InGaZnO4 (amorphous, low density, 5.24 g/cm³), O atom (bonded to 3 In and 1 Zn; 3.63 Å from the defect) at an O vacancy (charge 0; the missing O was bonded to 2 Ga and 1 Zn; nearest metals Zn at 1.5 Å, Ga at 1.5 Å, Ga at 2.6 Å, In at 3.3 Å and In at 3.8 Å)
functional: LAK on r2SCAN geometries
remark: such values missed their lab check; a learned potential made the glass; includes a lasting rearrangement of the glass
¹⁷O C_Q: 3.45 MHz

amorphous multicomponent oxide with In, Ga and Zn cations in a mole ratio of 2:1:1, O atom (bonded to 3 In and 1 Zn; 3.67 Å from the defect) at interstitial H (charge +1; as a hydroxyl; nearest metals Zn at 2.5 Å, Ga at 2.5 Å, In at 2.6 Å, Ga at 2.7 Å and In at 2.8 Å)
functional: LAK on r2SCAN geometries
remark: such values missed their lab check; a learned potential made the glass
¹⁷O C_Q: -1.61 MHz